Simulation summary

Compound  Case  Method  Remark  Smallest principal static dielectric constant ε$_{s}$,min  Intermediate principal component of the diagonalized static dielectric tensor  ε$_{static}$ (largest eigenvalue)
rutile-structured TiO$_{2}$ with 2 yttrium substituted for titanium and 1 missing oxygen atom per 8 formula units  lowest arrangement found, (110) film at 0% biaxial strain, space group Imm2, the ideal rutile cell's axes a ≤ b, single domain at 0 K and fixed strain  LDA  the same calculation in r2SCAN+rVV10 missed its lab check; for one orientation of the dopants; undoped rutile TiO2 comes out much too soft  13.9  39.6  43.8
anatase-phase TiO$_{2}$/SiO$_{2}$ superlattice with (001) interfaces  3 and 1 cation planes in turn, stress-free, space group C2, the ideal anatase cell's axes a ≤ b, single domain at 0 K and fixed strain  LDA  the same calculation in r2SCAN+rVV10 missed its lab check  13.6  18.3  21.7
rutile TiO2 with 2 Zn for Ti and 4 Ta for Ti in 12 formula units  lowest arrangement found, stress-free, space group Cmm2, the ideal rutile cell's axes a ≤ b, single domain at 0 K and fixed strain  r2SCAN+rVV10 with PBEsol's Born charges and ε∞  this method missed its lab check; undoped rutile TiO2 comes out much too soft  51.4  53.0  106
rutile TiO2 with 1 Ge for Ti in 8 formula units  (001) film at 0% biaxial strain, space group C2/m, the ideal rutile cell's axes a ≤ b, single domain at 0 K and fixed strain  LDA  the same calculation in r2SCAN+rVV10 missed its lab check; undoped rutile TiO2 comes out much too soft  123  131  152
a (110) superlattice of rutile TiO2 and SiO2  1 and 3 cation planes in turn, stress-free, space group Pmm2, the ideal rutile cell's axes a ≤ b, single domain at 0 K and fixed strain  GGA-PBEsol  the same calculation in r2SCAN+rVV10 missed its lab check; its symmetry isn't settled; undoped rutile TiO2 comes out much too soft  17.2  18.6  20.2
Ba-substituted perovskite SrTiO$_{3}$ (1 Ba on Sr sites per 4 formula units)  (111) film at -2% biaxial strain, space group Pm, pseudocubic axes a ≤ b ≤ c, single domain at 0 K and fixed strain  r2SCAN+rVV10 with PBEsol's Born charges and ε∞  this method missed its lab check; a very soft mode makes the permittivity uncertain normal to the film; functionals disagree on how polar it is; for one orientation of the dopants; the cell is polar, so this may be a frozen ferroelectric's response; omits the quantum motion that keeps real SrTiO3 non-polar  231  235  550
perovskite-phase SrTiO$_{3}$ with Y occupying 1 of the Sr sites and Al occupying 1 of the Ti sites in 8 formula units  one quasi-random cell, stress-free, space group P1, pseudocubic axes a ≤ b ≤ c, single domain at 0 K and fixed strain  LDA  the same calculation in r2SCAN+rVV10 missed its lab check; the cell is polar, so this may be a frozen ferroelectric's response; omits the quantum motion that keeps real SrTiO3 non-polar  86.4  102  149
superlattice of alternating rutile TiO$_{2}$ and SnO$_{2}$ layers in the (001) orientation  5 and 1 cation planes in turn, stress-free, space group Cmcm, the ideal rutile cell's axes a ≤ b, single domain at 0 K and fixed strain  GGA-PBEsol  the same calculation in r2SCAN+rVV10 missed its lab check; the rutile cell can't hold a distortion that may lower it; a very soft mode makes the permittivity uncertain normal to the layers; undoped rutile TiO2 comes out much too soft  60.4  231  415